DFT results

formula	case	method	remark	result
Sc solute at the CSL-matched Mo(110)‖Ru(0001) interface	substituting for Mo 1.2 Å from the interface plane, one solute atom per 1.05 nm², matched at 15:16 surface cells, rotated by 24.7°, Ru strained by 3% and 0.9%	r²SCAN	not checked against measurements; an idealized interface, with no sites tried inside the Ru	ΔE$_{seg}$ (bulk Mo substitutional reference, negative = exothermic segregation) -0.37 eV
interfacial Sb in Mo(110)/bcc Ta(110) matched in a coincidence cell	one solute atom per 0.63 nm², matched at 9:8 surface cells, rotated by 19.5°, Ta strained by 1.1% and 1.1%	RPBE	not checked against measurements; an idealized interface, with no sites tried inside the Ta; an atom of the conductor has entered the other material	minimum segregation energy over all sites, relative to a substitutional site in bulk Mo (negative if bound) -0.28 eV
solute In at a Σ = 3 (110) twist boundary in BCC Mo	one solute atom per 0.84 nm²	GGA-PBEsol	the same calculation in r2SCAN missed its lab check	minimum segregation energy over all sites, relative to a substitutional site in bulk Mo (negative if bound) -0.10 eV
Pt at the coincidence interface of Mo(110) with O-terminated α-quartz SiO2(0001)	most stable interstitial site, one solute atom per 1.19 nm², matched at 17:6 surface cells, rotated by 4.7°, SiO2 strained by -0.9% and -4.3%	r²SCAN	not checked against measurements; an idealized interface, with no sites tried inside the SiO2; the partner has distorted	ΔE$_{seg}$ (bulk Mo substitutional reference, negative = exothermic segregation) -1.34 eV
silver at the coincidence-lattice interface of molybdenum (110) with the nitrogen-terminated (0001) face of WC-type TaN	one solute atom per 1.05 nm², matched at 15:14 surface cells, rotated by 0.4°, TaN strained by 1.4% and -0.7%	GGA-PBEsol	not checked against measurements; an idealized interface, with no sites tried inside the TaN	minimum segregation energy over all sites, relative to a substitutional site in bulk Mo (negative if bound) -0.48 eV
interfacial Ar at coincident Mo(110)/TiN(001)	one solute atom per 0.84 nm², matched at 12:10 surface cells, rotated by 26.2°, TiN strained by -1.9% and -4.1%	RPBE	not checked against measurements; an idealized interface, with no sites tried inside the TiN	minimum segregation energy over all sites, relative to a substitutional site in bulk Mo (negative if bound) -3.27 eV
Ar at the Mo(110)/α-Al$_2$O$_3$(0001) coincidence interface with Al-terminated α-Al$_2$O$_3$	one solute atom per 0.77 nm², matched at 11:4 surface cells, rotated by 7.1°, Al2O3 strained by 2.4% and -3.9%	GGA-PBEsol	not checked against measurements; an idealized interface, with no sites tried inside the Al2O3; the cell's two interfaces act on each other across the thin layer; a lower, rearranged form isn't counted	minimum segregation energy over all sites, relative to a substitutional site in bulk Mo (negative if bound) -3.56 eV
Sb segregant at the coincidence interface between Mo(110) and β-Si$_3$N$_4$(0001)	one solute atom per 1.05 nm², matched at 15:2 surface cells, rotated by 19.5°, Si3N4 strained by 3.6% and 1.5%	r²SCAN	not checked against measurements; an idealized interface, with no sites tried inside the Si3N4	minimum segregation energy over all sites, relative to a substitutional site in bulk Mo (negative if bound) -1.45 eV